Calculated properties

Formula  Space group  System  Functional  Result  experiment
aluminum diboride  Cmcm, #63  -  r²SCAN  calculated density 2.82 g/cc; energy relative to competing phases 38 meV per atom; cohesive energy 5.35 eV atom⁻¹; density of states at the Fermi energy 0.11 per eV per atom  AlB2 (P6/mmm): density 3.19 g/cm³ (298 K)
HfIr6InB (hafnium iridium indium boride)  F-43m, #216  -  Meep, on r2SCAN  dense-line contrast of the mask 95.6 %; reticle-induced offset in best focus between two pitches 5.5 nm  -
SrB6O4N4  C2/c  -  HSE06  magnetic moment per atom 0.00 μB/atom  -
PtO  P42/mmc  -  r²SCAN  ΔEf -0.35 eV atom⁻¹  formation enthalpy -71.2 kJ/mol, or -0.369 eV/atom (298 K)
Hg3CdGa2S2Cl6  P-1  -  HSEsol  static dielectric constant ε0 9.9  -
Be2PoTe  P3m1, #156  -  r2SCAN+rVV10  B0 56 GPa  -
In7B6Se6  R-3  -  HSE06  theoretical band gap 0.54 eV  -
MgNiP2O7  P1  -  r2SCAN+U  highest longitudinal piezoelectric stress constant 0.96 C/m²; hydrostatic piezoelectric coefficient dh 1.9 pC/N; largest thin-film transverse piezoelectric coefficient e31,f 1.72 C/m²  -
KBaBi  Pnma  (210) surface  r2SCAN+rVV10  surface energy 0.43 J/m^2  -
delafossite copper gallium oxide  R-3m, #166  temperature: 300  Boltzmann equation in r2SCAN  avg. lattice thermal conductivity (LTC) at 300 K with the r2SCAN meta-GGA 29.5 W/m-K; worst-direction phonon thermal conductivity kph at 300 K (Boltzmann transport, r2SCAN) 23.28 W/m-K; κL,max/κL,min at 300 K (r2SCAN, BTE) 1.80; average relative linewidth ⟨Γ/ω⟩ at 300 K from the r2SCAN phonon Boltzmann equation 1.70 %; relative coherence contribution to the lattice thermal conductivity at 300 K (BTE, r2SCAN) 0.48 %  -
NaSn2As2 (sodium tin arsenide)  R-3m, #166  -  optB86b-vdW  calculated density 5.25 g/cc; energy relative to competing phases -25 meV per atom; density of states at the Fermi energy 0.34 per eV per atom  -
Ir3Si4  Pnma  -  r²SCAN  theoretical band gap 0.00 eV  -
BeHfN2 (beryllium hafnium nitride)  R-3m, #166  (01-12) face  r²SCAN  surface energy 1.09 J/m^2  -
2H-BaNiO3  P63/mmc  -  r2SCAN+U+rVV10  magnetic moment per atom 0.00 μB/atom  -
K2Pd3Te4 (potassium palladium telluride)  P6_222, #180  -  Boltzmann equation in r2SCAN  relative coherence contribution to the lattice thermal conductivity at 300 K (BTE, r2SCAN) 26.00 %; κL,max/κL,min at 300 K (r2SCAN, BTE) 2.29; worst-direction phonon thermal conductivity kph at 300 K (Boltzmann transport, r2SCAN) 0.22 W/m-K; average relative linewidth ⟨Γ/ω⟩ at 300 K from the r2SCAN phonon Boltzmann equation 5.90 %; avg. lattice thermal conductivity (LTC) at 300 K with the r2SCAN meta-GGA 0.40 W/m-K  -
Sr3HfV2O9 (strontium hafnium vanadium oxide)  P-3m1, #164  -  r²SCAN  theoretical band gap 0.00 eV  -
TiPt5Mg3Sr3O18  P312, #149  temperature: 300  r²SCAN  c-axis lattice thermal conductivity at 300 K from the Boltzmann transport equation with r2SCAN 1.81 W/m-K  -
Ru4GaGe3 (ruthenium gallium germanide)  R3, #146  -  r2SCAN+rVV10, with independent particles  thin-film extinction coefficient (k) at λ = 193 nm 2.45; film RI at 193 nm 2.63; film thickness required to reach an optical density of 3 at 193 nm 42 nm  -
intermetallic TiAuIn  F-43m, #216  temperature: 300  r²SCAN  κL along the highest-κ direction at 300 K (r2SCAN, BTE) 13.18 W/m-K; average lattice thermal conductivity κL at 300 K without isotope scattering (Boltzmann transport equation, r2SCAN) 13.24 W/m-K; four-phonon scattering rate of heat-carrying phonons normalized to their total rate at 300 K (Boltzmann equation, r2SCAN functional) 7.0 %; phonon mean free path at 50% cumulative lattice thermal conductivity at 300 K (BTE, r2SCAN) 152.1 nm; r2SCAN phonon thermal conductivity in the a direction at 300 K from Boltzmann transport theory 13.18 W/m-K; lattice contribution to the thermal conductivity along b at 300 K (Boltzmann transport, r2SCAN meta-GGA) 13.18 W/m-K  -
Tl2Ag2Mo9Se11 (thallium silver molybdenum selenide)  C2/c, #15  temperature: 300  r²SCAN  four-phonon scattering rate of heat-carrying phonons normalized to their total rate at 300 K (Boltzmann equation, r2SCAN functional) 22.5 %; phonon mean free path at 50% cumulative lattice thermal conductivity at 300 K (BTE, r2SCAN) 1.6 nm  -
Zn2HfTiN4  Pmn21  -  a fit to the RPA's screening (on r2SCAN's bands)  inverse screening length 1.40 Å⁻¹  -
Sc2La3P3O6N6  Ia-3, #206  temperature: 300  Boltzmann equation in PET-MAD, on a structure that the potential relaxed and DFT didn't  Tr(κL)/3 at 300 K (BTE, ML interatomic potential) 4.98 W/m-K; lattice contribution to the thermal conductivity at 300 K, maximum over all directions (Boltzmann transport, machine-learnt potential) 4.98 W/m-K; min. principal κL (300 K, BTE, MLIP) 4.98 W/m-K; ratio of maximum to minimum directional lattice thermal conductivity at 300 K from the Boltzmann transport equation with a machine learning interatomic potential 1.00; κL,avg (300 K, isotopically pure, BTE, MLIP) 4.98 W/m-K; mean frequency-normalised phonon linewidth at 300 K from MLIP-based Boltzmann transport 1.15 %  -
K5TeSe2  I4/m, #87  -  r²SCAN  theoretical Kane energy at the minimum direct band gap 0.00 eV  -
magnesium cyanamide  R-3m, #166  -  r2SCANh  cell volume per atom 10.8 Å³/atom  -